Computed values

crystal & space group & case & theory & two-signed thermopower at 600 K [μV K⁻¹] \\
\hline
AgGe$_{2}$SbTe$_{4}$ & R$\bar{3}$m & temperature: 600, bands: hse06, doping: 21 & Boltzmann transport in two models of scattering (r²SCAN's bands fitted to HSE06's, with spin-orbit coupling) & 7 \\
ordered Sb$_{2}$Te$_{1.5}$Se$_{1.5}$ & R3m & temperature: 600, bands: hse06, doping: 20 & Boltzmann transport in two models of scattering (r²SCAN's bands fitted to HSE06's, with spin-orbit coupling) & -17 \\
PbHgS & P21/m & temperature: 600, bands: hse06, doping: 20 & Boltzmann transport in two models of scattering (r²SCAN's bands fitted to HSE06's, with spin-orbit coupling) & 117 \\